Computed values

Compound, Case, Theory, Midgap formation energy [eV]
aragonite CaCO₃, "oxygen vacancy, 8d (0.09, 0.03, 0.82), at the defect's most favourable chemical potentials", r²SCAN with HSE06 band edges, 1.94